Computed values

formula; symmetry; method; V/N [Å³ per atom]
Pt3Cu; P4/mmm; MACE-MPA-0 (machine-learned potential); 14.8
RbNa2BN2; I4/mmm; PET-OMAD-S (machine-learned potential); 15.7